Calculated properties

## MgTiO4B [P2_1/c, #14]
r2SCAN+U shifted to the HSE06 gap results
long-wavelength refractive index: 1.84
electronic dielectric constant: 3.37
real refractive index (589 nm): 1.87
birefringence Δn at long wavelengths: 0.043
birefringence value (Δn) at λ = 589 nm: 0.055
Abbe number Vd: 23

## Pd7Mn [Cmmm, #65]
r²SCAN results
net spin moment: 0.82 μB/atom

## CrTlH2Cl8 [P-1, #2]
r2SCAN+U+rVV10 results
centre of gravity of the occupied H 1s states with respect to the top of the valence band: -5.19 eV
3p-projected electron count per Cl site in the occupied bands: 5.3
centre of gravity of the occupied Cl 3p states with respect to the top of the valence band: -1.60 eV

## AcCe2Na3S6 [C2/m, #12]
HSE results
calculated band gap: 3.06 eV

## La3Ca2Sb3 [P6_3/mcm, #193]
r2SCAN+rVV10 results
La–Sb nearest-neighbor distance: 3.21 Å
Ca–Sb nearest-neighbor distance: 3.33 Å

## Zn6Nb6N [Fd-3m, #227]
r²SCAN results
shear modulus μ: 110 GPa
Young's modulus E: 272 GPa
Poisson ratio: 0.24
density ρ: 8.44 g/cm3
bulk modulus: 174 GPa
universal anisotropy factor AU: 0.00

## RhPdRbF6 [Imma, #74]
r²SCAN results
Néel transition temperature: 40 K
T_ord (mean field): 56 K
Curie–Weiss θ: -10 K
total magnon bandwidth W_mag: 21 meV
maximum spin-wave velocity: 6.4 km/s
minimum magnon velocity v_min: 4.2 km/s

## RhPd2Bi [P4/mmm]
r²SCAN results
6p-projected electron count per Bi site in the occupied bands: 2.9
centre of gravity of the occupied Bi 6p states with respect to the Fermi energy: -4.80 eV

## Y4BBr6 [Pbam, #55]
r2SCAN+rVV10 results
density of states at the Fermi level: 0.29 per eV per atom

## Zn2CuSc [Fm-3m, #225]
r²SCAN results
Bader partial charge averaged over Sc sites: 1.45 e
Bader partial charge averaged over Cu sites: -0.51 e
Bader partial charge averaged over Zn sites: -0.47 e

## Ga2CuNiSr2 [Ibam, #72]
r²SCAN results
unscreened free-carrier plasma energy ħω_p: 3.61 eV
minimum unscreened plasma energy over polarizations: 2.56 eV
lowest bulk plasmon energy: 11.52 eV
quasi-static Q_LSPR (−ε1/ε2) at 633 nm: 0.38
solar absorptance of an opaque sample: 41 %
visible light transmittance of a 10 nm film: 38 %

## SrMgF4 [P21]
r²SCAN results
electron effective mass mn* (density of states): 0.55 m₀
conduction band effective density of states Nc at room temperature: 1e+19 cm^-3
energy distance from the lowest conduction band to the next: 0.37 eV
effective mass of a hole (m*h): 10 m₀
density of states effective mass of holes: 11 m₀
NV (300 K): 9.1e+20 cm^-3